Computed values

Q: What does r²SCAN give for a Zn atom (bonded to 4 O; 3.81 Å from the defect) at interstitial H (charge -1; as H on metal; nearest metals Zn at 1.6 Å, In at 2.5 Å, Zn at 2.7 Å, Zn at 3.0 Å and In at 3.1 Å) in amorphous InGaZnO4 of low density (4.75 g/cm³) (remark: such values missed their lab check; a learned potential made the glass; usually not the lowest form at this charge; includes a lasting rearrangement of the glass)?
A: The quadrupole coupling C_Q of ⁶⁷Zn is -17.6 MHz and the field-gradient asymmetry η is 0.89.

Q: What does ωB97M-V//ωB97X-D3(BJ) give for the gas-phase dissociative electron attachment e⁻ + EtOH → C2H5⁻ + OH (parent molecule: ethanol) (remark: not checked against measurements)?
A: The thermochemical threshold energy at 0 K is 4.21 eV.

Q: What does PBEsol on HSE06 geometries give for a copper-for-gallium substitution in α-gallium mononitride (charge +1, spin 3/2, about C3v symmetry, nucleus: Ga with 4 N at 1.94 to 1.96 Å, 6.37 Å from the atom with the most spin, mean of 6 alike)?
A: The net spin on the atom (in its Voronoi cell) is 0.001 electrons.

Q: What does PBEsol on r2SCAN+rVV10 geometries give for the Al(111)/wz-Al0.67Sc0.33N(0001)/Al(111) heterostructure under short-circuit conditions (8 cation planes thick, ordered alloy with zigzag chains of the rarer cation, fcc Al strained to fit the film, abrupt single-domain model, with 1/3 O added for each outermost cation at its top interface, polarized away from the top interface) (remark: not checked against measurements; an electrode reconstructed; an electrode reconstructed in the reference capacitor)?
A: The shift of the top interface's electron barrier from the stoichiometric interface's is 0.80 eV.

Q: What does PBEsol on r2SCAN+rVV10 geometries give for a shorted capacitor of polar (Pca21) HfO2 (001) between Cu(111) electrodes (8 cation planes thick, fcc Cu strained to fit the film, abrupt single-domain model, polarization counted from cubic fluorite) (remark: the same calculation in r2SCAN+rVV10 missed its lab check; the electrode is strained by up to 5.3%; includes any change in the interface's bonding)?
A: The change in the electron barrier on polarization switching (pointing away from the electrode minus toward it) is -0.22 eV.

Q: What does B3LYP-D4/C-PCM give for the second transition state in the aqueous cleavage of the Zn-O bond of Zn(OH)(H2O)2-OZn(OH)(H2O)2 (a cluster model of an oxide of In, Ga, Zn or Sn, such as IGZO or ITO) by HF2⁻ (3 further explicit waters, etchant at 1 mol/L, a path on which the metal first binds the new group; at this point: Zn-O forms and Zn-O breaks)?
A: The Zn-O distance (bond to the leaving group) is 2.517 Å, the magnitude of the imaginary frequency is 118 cm-1, the Zn-O distance (forming bond) is 2.109 Å and the angle between the forming bond and the bond to the leaving group is 65 degrees.

Q: What does rev-vdW-DF2 give for an adlayer of N(CH3)2 on Si-terminated PtSi(011) (axes b < a < c) (1.58 nm² cell) (remark: not checked against measurements; the surface itself rearranges)?
A: The mean formation energy per adsorbate (5.7 per nm², against CH4(g), NH3(g) and H2(g)) is 0.95 eV.

Task: estimate the r2SCAN with HSE06 band edges result for the chlorine interstitial in wurtzite zinc monoxide (remark: a lower state may be missing; a charge may not be stable; such peaks were too low in GaN).
Answer: emission peak if radiative (hole capture at charge -1) 1.32 eV

Task: estimate the transition-state theory with Eckart tunneling on CCSD(T)//ωB97X-D3(BJ) result for the gas-phase addition MoOCl3 + NH3 → Mo(NH2)(OH)Cl3 (remark: not checked against measurements; may be far slower at low pressure; the pair may be trapped as a complex; its basis overbinds saddles with such heavy atoms, so the barrier is probably too low).
Answer: log10 of the rate constant in cm³ molecule⁻¹ s⁻¹ (100 °C, high-pressure limit) -29.2, log10 of the rate constant in cm³ molecule⁻¹ s⁻¹ (200 °C, high-pressure limit) -26.2, log10 of the rate constant in cm³ molecule⁻¹ s⁻¹ (300 °C, high-pressure limit) -24.1 and log10 of the rate constant in cm³ molecule⁻¹ s⁻¹ (400 °C, high-pressure limit) -22.6

Task: estimate the detailed balance with unit sticking on RPBE//rev-vdW-DF2 result for CH2CO adsorbed on Ir(211) (remark: the same calculation in rev-vdW-DF2 missed its lab check on binding energies).
Answer: log10 of the desorption rate constant in s⁻¹ (200 °C) 1.0, log10 of the desorption rate constant in s⁻¹ (300 °C) 3.7 and log10 of the desorption rate constant in s⁻¹ (400 °C) 5.6

Q: What does rev-vdW-DF2 give for *AlCl2 → *AlCl + *Cl on the Al/Ir-terminated IrAl(110) facet (remark: this method missed its lab check)?
A: The activation barrier from the adsorbed reactant is 0.27 eV.

Task: estimate the PBEsol result for SnNb3S6 in P63/mcm (r2SCAN structure).
Answer: mean Fermi velocity 3.72 ×10⁵ m/s

Task: estimate the PBEsol result for germanium (Ge) in Fd-3m (in shear on (001) along [110], other stresses relaxed).
Answer: true shear stress (at 21% shear strain) 8.89 GPa, true shear stress (at 24.5% shear strain) 9.13 GPa, true shear stress (at 26.2% shear strain) 9.01 GPa and true shear stress (at 28% shear strain) 8.49 GPa

Task: estimate the PBE0-D3(BJ)//ωB97X-D3(BJ) result for gaseous GaMe(OH2) (name: aqua(methyl)gallium) (remark: not checked against measurements; more diffuse functions might bind the anion more; the ion is at best metastable).
Answer: anion vertical detachment energy (the anion is in loosely held pieces) 0.34 eV

Task: estimate the r²SCAN result for an O atom (bonded to 4 In at 2.06 to 2.22 Å) in non-crystalline In2O3 (defect-free, quenched sample 2) (remark: such values missed their lab check; a learned potential made the glass).
Answer: quadrupole coupling C_Q of ¹⁷O -2.57 MHz and field-gradient asymmetry η 0.25

Task: estimate the rev-vdW-DF2//r2SCAN+rVV10 result for the reaction RuO4 → RuO3* + O* at a full inhibitor layer of pivalic acid (bound by tBuCOOH → C5H9O2* + ½ H2; 3.8 per nm²) on clean Ru(0001) surface (1.57 nm² cell) (remark: not checked against measurements; from a constrained structure, not a true saddle; its electronic state is in doubt; the inhibitors move aside, over an unknown barrier).
Answer: transition-state energy (relative to the separated reactants) -3.99 eV, activation barrier (from the adsorbed state) 0.03 eV and shift of the transition-state energy by the inhibitor (inhibited less uninhibited surface, each at its best site) 0.55 eV